Simulation summary

[r2SCAN+rVV10] MeOH adsorbed on Pt(111), with a quarter layer of O in fcc hollows (2×2), coverage 0.94 × 10¹⁴ cm⁻², molecular state: shortest bond from adsorbate O to surface Pt = 2.28 Å, shortest hydrogen bond (O-H···O, from the adsorbate's H to the acceptor) = 2.22 Å, largest change in C-O bond length on adsorption = 0.022 Å, largest change in O-H bond length on adsorption = 0.010 Å, largest change in C-H bond length on adsorption = -0.004 Å